PtCuGa2 in I-4m2 by DFT (LDA) => mean atomic volume 13.5 A^3/atom
orthorhombic Mg2Sc2Ni in Fmmm by DFT-PBEsol => mean atomic volume 19.7 A^3/atom